Calculated properties

We ran HSE06 on a Ge vacancy near the interface of SiO2 on Si0.75Ge0.25(110) strained to Si (6.5 Å into the Si0.75Ge0.25 from interface 2, at a site bonded to 1 Ge + 3 Si) (remark: one site in one model) and found that its net magnetic moment (spin only) in charge state -1 is 1 μ_B, its closest Si···Ge approach across the vacancy at charge state -1 is 3.24 Å and its Hirshfeld spin moment of the Si atom carrying the most spin, charge state -1 is 0.23 μ_B.

We ran r2SCAN on r2SCAN+rVV10 geometries on a C atom (bonded to 3 H and O; one of 3 alike) of intact adsorbed SiMe(OMe)3 on adsorbate-free Cu (111) facet (at a coverage of 1.14/nm²) and found that its Bader charge on C in the ground state is 0.38 e, its Bader atomic charge q(C) in the core-hole final state, hole charge counted is -0.64 e, its ΔN_Bader of the adsorbate (core-hole state minus ground state, overestimates charge transfer) is 0.41 and its full span of initial-state C 1s XPS shifts within the set of like atoms (highest − lowest) is 0.19 eV.

We ran LDA on Cr-doped antipolar orthorhombic Pbca HfO2 with 12.5% Cr on the cation sites and 3.12% charge-compensating O vacancies on the O sites (0 GPa, Hf28Cr4O62 quasirandom supercell, single configuration) (remark: not checked against measurements) and found that its shortest pseudocubic lattice parameter is 4.942 Å, its intermediate axis length of the pseudocubic unit cell is 4.966 Å and its largest of the three pseudocubic cell lengths is 5.124 Å.

We ran r2SCAN+rVV10 on the etch step *RuO3 + *Cl → RuO3Cl(g) (the Ru is an adatom, and takes Cl from the terrace) on (10-10) surface of ruthenium carrying 6.5 Cl per nm² on the terrace (surface unit cell of 0.92 nm²) (remark: r2SCAN+rVV10's magnetism here may be an artefact) and found that its change in zero-point energy from initial state to transition state is 0.00 eV.

We ran r2SCAN + T-matrix and Boltzmann transport on interstitial Cu (Cu(i)) in cassiterite (tin(IV) oxide) (orientation-averaged, net charge +2 e, 1 unpaired e⁻, free-carrier scattering not included) (remark: this method missed its lab check on dopants that give free carriers; the defect's scattering is probably a little low; leaves out scattering by the defect's spin or reorientation) and found that its phononic thermal conductivity at 300 K with 1 × 10¹⁷ defects per cubic centimeter is 47.1 W/(m K), its κ_lat(300 K) at a defect concentration of 1×10¹⁸ cm⁻³ is 46.8 W/(m K), its phonon thermal conductivity at 300 K and a defect density of 1 × 10¹⁹ cm⁻³ is 43.8 W/(m K), its lattice contribution to the thermal conductivity at 300 K with 1 × 10²⁰ defects per cm³ is 29.8 W/(m K) and its lattice part of the thermal conductivity at 300 K with 1 × 10²¹ defects per cm³ is 12.0 W/(m K).

We ran HSE06 on the Zr-O pair (Zr(Al)–O(N)) in 2H-aluminium nitride (charge -1, spin 1/2, about Cs symmetry, nucleus: Al with 3 N at 1.93 to 1.96 Å, 2.7 Å from the atom with the most spin) (remark: the isotropic part lacks core polarization) and found that its smallest-magnitude principal component of A(²⁷Al) is -70.1 MHz, its intermediate-magnitude principal value of the ²⁷Al hyperfine tensor is -77.6 MHz and its largest-magnitude principal value of the ²⁷Al hyperfine tensor is -89.8 MHz.

When the etch step (*Ge)GeF3 + HF(g) + H2O(g) → *GeH + GeF4(g) + H2O(g) (HF breaking the last Ge-Ge back bond, with H2O as the proton's relay; once the site has reacted with 2 HF) on H/Ge(111) at a coverage of one H on every top-layer Ge atom (1.25 nm² supercell) is calculated with r2SCAN+rVV10 (remark: may include the relief of strain in an etched pit; other bonds change too; the product probably lies well above its usual form), the r(Ge–H) (newly formed bond, product) is 1.81 Å.

When the band of the Si-O stretch of O bonded to Mo and Si (mixed with the symmetric Mo-O stretch of O bonded to Mo and Si; the higher in wavenumber of 2 such; one mode per cell) at the reacting site before the step O-H* + (O)2MoCl3* → (O)3MoCl2* + HCl (earlier: MoCl5 binds at O-H and loses Cl as HCl, then the grafted group loses Cl as HCl to another O-H) on amorphous SiO2 with 4.1 OH per nm² (1.5 nm² cell) is calculated with PBEsol (remark: not checked against measurements; one small patch, and a learned potential made the glass), the integrated IR absorption intensity per cell, polarised along the surface normal is 150 km/mol.

When (Mg, Sn)-codoped GaN in the rocksalt structure (4.17% and 4.17% of cation sites, respectively) (0 GPa, Ga44Mg2Sn2N48 quasirandom supercell, single configuration) is calculated with r2SCAN+rVV10, the mean qB(Ga) is 1.76 e, the mean qB(Sn) is 2.26 e, the mean qB(Mg) is 1.72 e and the mean qB(N) is -1.77 e.

We ran harmonic transition-state theory on RPBE//rev-vdW-DF2 on *POF3 → *PF3 + *O over Rh(100) (remark: the reactant is unbound in this method, so this means little) and found that its lg(k_fwd/s⁻¹) at 200 °C is 11.5, its lg(k_fwd/s⁻¹) at 300 °C is 11.8 and its lg(k_fwd/s⁻¹) at 400 °C is 12.0.

We ran rev-vdW-DF2 on CH2CH* → CH2C* + H*, Al/Cu-terminated η2-CuAl(001), axes b < c < a (remark: this method missed its lab check) and found that its reaction barrier measured from the adsorbed reactant is 1.45 eV.

When the reaction SiH2Cl2(g) + H* → SiH2Cl* + HCl(g) (exchange with a surface group; the molecule's Cl atom bonds to the surface group's H atom, and the rest of the molecule stays on the surface) at a surface N atom on GaN(000-1):H (0.75 ML H coverage, 1.05 nm² surface cell) is calculated with HSE06-D3(BJ)//r2SCAN+rVV10 (remark: not checked against measurements; the products lie above the transition state; the saddle covers only part of the step), the activation barrier relative to the adsorbed state is 0.11 eV, the apparent activation energy (TS relative to the separated reactants) is -1.87 eV and the effective energy barrier including the desorption step (largest climb from any state to any later state) is 2.09 eV.

We ran r2SCAN on r2SCAN+rVV10 geometries on a self-standing CeO2(111) film of 5 cationic layers derived from the bulk Fm-3m fluorite structure (51 Å² surface cell, 3 HF added to each of the top and bottom faces) (remark: not checked against measurements; sensitive to the arrangement of H) and found that its absolute electrostatic potential energy difference between the vacuum regions on either side of the slab is 0.00 eV.

We ran LAK on r2SCAN geometries on a Zn atom (bonded to 4 O at 1.94 to 1.98 Å) in amorphous indium gallium zinc oxide with an atomic ratio of In:Ga:Zn = 1:1:2 (quenched, defect-free, sample ID 7) (remark: such values missed their lab check; a learned potential made the glass) and found that its ⁶⁷Zn quadrupole coupling constant (C_Q) is 7.0 MHz.

When the Ge-Ca pair (Ge(Y)–Ca(Y)) in C-type yttrium sesquioxide (charge +2, spin 1, on the Y site with 6 O at a mean 2.28 Å and the Y site with 6 O at a mean 2.28 Å, about C1 symmetry, nucleus: O with 2 Y at 2.24 to 2.29 Å and 1 Ca at 2.38 Å, with the most spin) is calculated with HSE06, the spin-up minus spin-down p occupation in the atom's PAW sphere is 0.683 electrons.

We ran rev-vdW-DF2 on r2SCAN+rVV10 geometries on the reaction Ge-S + H2 → Ge-H + H-S of one molecule with one Ge-S bond in GeS2 in the amorphous state (attack at the Ge of one GeS4 unit, 2.26 Å bond taken as typical, leaving S shared by 2 Ge with a bridging angle of 83°) (remark: not checked against measurements; a learned potential made the glass) and found that its relative energy ΔE of the reactant complex (free gas + empty glass = 0) is -0.05 eV.